First-principles data

Ge2 O5 Zn1 (#2); SevenNet-0 (machine-learned potential); average volume per atom: 11.1 Å³ per atom
Al4C2Ge (R3m); PET-OMAD-S (machine-learned potential); average volume per atom: 14.2 Å³ per atom